DFT results

| crystal | symmetry | method | average distance from the Mo site to its 6 nearest neighbors [Å] |
|---|---|---|---|
| CrMoCN | Cm, no. 8 | PBEsol | 2.154 |
| Mo4Se7Te | Cm, no. 8 | PBEsol | 2.574 |
| Na2MoO3 | C2/m, no. 12 | r2SCAN | 2.077 |
| HfMoS4 | C2/m, no. 12 | PBE+D3(BJ) | 2.442 |
| Hf2TiMoO8 | P2, no. 3 | PBEsol | 2.006 |